Computed values

DFT-r2SCAN gives InGaZnO$_{4}$ (space group R3m) doped with 3.1×10²¹ cm⁻³ B on 25% of the Ga sites (crystal with Ga and Zn in separate layers, periodic array of neutral dopants, at the undoped r2SCAN lattice, site symmetry 3m, no spin-orbit coupling) (remark: not checked against measurements) a conduction-band velocity normalised to the undoped value, after correction for supercell folding, at the energy to which one electron per dopant would fill the band of 0.86, a retained spectral weight (unfolded conduction band, at the level for 1 electron/dopant) of 53 %, a B character of the conduction band at the Fermi level corresponding to one electron per dopant of 2.9 % and a conduction-band character from the original atom on the dopant site before substitution, at the one-electron-per-dopant Fermi level of 4.3 %. HSE06 on r2SCAN geometries gives 4H-SiC (P63mc) with Ge on 2.08% of the Si sites (1.0×10²¹ cm⁻³) (periodic array of neutral dopants, site beside 4 C (hexagonal), at the undoped r2SCAN lattice, site symmetry 3m, no spin-orbit coupling) (remark: not checked against measurements; another form is close in energy, and other methods may prefer it) a conduction-band velocity normalised to the undoped value, after correction for supercell folding, at the energy to which one electron per dopant would fill the band of 1, a retained spectral weight (unfolded conduction band, at the level for 1 electron/dopant) of 99 %, a Ge character of the conduction band at the Fermi level corresponding to one electron per dopant of 1.0 % and a conduction-band character from the original atom on the dopant site before substitution, at the one-electron-per-dopant Fermi level of 1.5 %. DFT-r2SCAN gives Si$_{3}$Ge (P-4m2) doped with 3.8×10²⁰ cm⁻³ phosphorus (3.12% of the Ge sites) (neutral dopants arranged periodically in an ordered alloy, fixed undoped r2SCAN cell, without spin-orbit interaction) (remark: not checked against measurements) a v$_{doped}$/v$_{undoped}$ (band velocity at the Fermi surface, supercell folding corrected) of 0.99, a fraction of spectral weight remaining in the unfolded band at the Fermi surface (FS) of 92 %, a fraction of the band's weight on phosphorus at the Fermi surface of 4.6 % and a projection of the pristine host band onto the atom the dopant replaces, at the Fermi surface of 1.3 %. TASK on r2SCAN geometries predicts that SiGe:P (F-43m, [P] = 1.5×10²¹ cm⁻³, 6.25% of the Si sublattice) (neutral dopants arranged periodically in an ordered alloy, fixed undoped r2SCAN cell, without spin-orbit interaction) (remark: not checked against measurements) has a v$_{doped}$/v$_{undoped}$ (band velocity at the Fermi surface, supercell folding corrected) of 0.97, a fraction of spectral weight remaining in the unfolded band at the Fermi surface (FS) of 85 %, a fraction of the band's weight on phosphorus at the Fermi surface of 9.4 % and a projection of the pristine host band onto the atom the dopant replaces, at the Fermi surface of 3.0 %.